Calculated properties

Calculations on the gas-phase dissociative electron attachment e⁻ + Si(nPr)(OMe)3 → Si(OMe)3⁻ + nPr with CCSD(T)//ωB97X-D3(BJ) (remark: not checked against measurements) yield a thermochemical threshold E_th(0 K) of 2.60 eV.
Calculations on the band of the twist of CH2 bonded to C and Ir (mixed with the rock of CH3 bonded to C; one mode per cell) at the reacting site after the step ZnEt* → Zn* + Et* (earlier: ZnEt2 dissociates at its bond to Et) on Ir(111) (clean) (1.0 nm² surface cell) with r2SCAN+rVV10 (remark: noisy force constants; the product may have lower forms) yield a weight of the assigned motion in the band of 50 %.
With PBEsol ΔSCF on r2SCAN geometries, we obtain for a substitutional tin dopant neighboring a substitutional oxygen dopant in diamond (C) (charge +2, atom: Sn with 6 C at 1.87 to 2.57 Å and 1 O at 1.93 Å, part of the defect) (remark: such values missed their lab check, which had only other elements; one k-point can split like atoms by about 0.3 eV) a Sn 3d core-level shift with respect to Sn_C in the 0 charge state of 2.71 eV.
Calculations on vacancy-mediated migration of osmium in cubic HfC (#225) (substitutional on the Hf site, paired with V_Hf) with PBEsol on r2SCAN geometries (remark: not checked against measurements) yield a solute–vacancy binding energy (positive = attractive) of 1.90 eV.
Calculations on lithium in an interstitial position in zinc-blende ZnS with r2SCAN with HSE06 band edges + a hydrogenic model with r2SCAN's band mass (remark: a lower state may be missing; the host's gap may be too narrow) yield a (+1/0) level relative to the valence band maximum of 3.34 eV and a (+1/0) level's depth below the conduction band minimum of 0.04 eV.
Calculations on the reaction Ti(N(CH3)2)3(Cp)* → Ti(cyclo[CCHCHCHCH])(N(CH3)2)3* + H* on Si-terminated C54-TiSi2(111) precovered with 17.6 Ti per nm² (supercell area of 1.82 nm²) with harmonic transition-state theory on optB88-vdW//rev-vdW-DF2 (remark: the same calculation in rev-vdW-DF2 missed its lab check on clean surfaces' barriers; the program warned about an electronic state; an adsorbed state may be short-lived; may be too fast, as any rise to the separated fragments isn't counted) yield a log10 of the forward rate coefficient in s⁻¹ at 200 °C of 12.8, a log10 of the forward rate coefficient in s⁻¹ at 300 °C of 12.9 and a log10 of the forward rate coefficient in s⁻¹ at 400 °C of 13.1.
Calculations on the reaction O-GaEt2* + O3 → O-GaEt(CH2CH2-OOOH)* (oxidant's insertion; following O-H* + GaEt3 → O-GaEt2* + C2H6; the grafted Ga is bonded to one O and one OH of the surface) on hydroxylated β-Ga2O3 substrate, (010) face, OH site density 5.8 nm^-2 (terminal) and 5.8 nm^-2 (bridging) (1.37 nm² supercell) with transition-state theory on r2SCAN+rVV10 (remark: not checked against measurements; a higher saddle may lie on the way; a lower path may exist; an electron probably moves on adsorption; one determinant describes ozone poorly; the surface has already gained unpaired spins) yield a log10 k_ads→TS (k in s⁻¹) at 100 °C of -4.0, a log10 k_ads→TS (k in s⁻¹) at 200 °C of -0.5, a log10 k_ads→TS (k in s⁻¹) at 300 °C of 1.8 and a log10 k_ads→TS (k in s⁻¹) at 400 °C of 3.4.
Calculations on β-Si3N4(10-10) with 4.5 NH2 and 4.5 NH per nm², in which F has replaced 4.5 NH2 per nm² (1.32 nm² supercell) with r2SCAN+rVV10 (remark: from a provisional projection) yield an average Si-N back-bond ICOHP before surface modification (bonds that stay intact, surface Si that receives 1 added F) of -8.15 eV and a post-modification mean ICOHP of surviving back bonds to N at surface Si bonded to 1 added F of -8.35 eV.
With r2SCAN+rVV10, we obtain for the reaction SiH2Cl2 → SiH2Cl* + Cl* (dissociative adsorption) on uncovered TiN(100) surface (1.16 nm² supercell) (remark: not checked against measurements; its electronic state is in doubt) a reaction energy with the separated reactants as the zero of energy, to the product of -1.66 eV and a ΔE_rxn from the separated reactants to the product, at the most favourable site found of -1.94 eV.
Calculations on the reaction Si-C + H2S → Si-SH + H-C of one molecule with one Si-C bond in a-SiC:H with 42 at.% H (modeled as Si40C44H60) (at a representative 1.86 Å Si–C bond, with the attacked Si coordinated by 1 H and 3 C, and the leaving C by 4 Si at 95°, 104° and 109° to that bond) with r2SCAN+rVV10 (remark: this method missed its lab check on reaction energies; the glass is a bond-switching model) yield a ΔE_r with respect to the isolated gas molecule and the empty glass host (exothermic if < 0) of 1.45 eV.
Calculations on interstitial Cr in a-SiCN:H with 39 at.% H (net charge 0, mean of the cells) with r2SCAN (remark: the glass is a bond-switching model; a saddle is unconfirmed) yield a Q_Bader(Cr) at the saddle point of the migration path of 0.88 e, a net spin moment at the transition state of migration of 4 Bohr magnetons, a d_min(Cr–X), X = any atom, migration saddle point of 1.76 Å and a strain energy of the glass at the transition state of migration of 3.38 eV.
Calculations on an ordered monolayer of the thiol C6H6S (R-SH → RS* + ½ H2, R = phenyl) on bare NiAl(110) (3.46 molecules per nm², 2 per cell) with rev-vdW-DF2 (remark: this kind of calculation missed its lab check) yield a SAM thickness (uncoated surface's top atom to molecules' top atom, H atoms excluded) of 4.9 Å.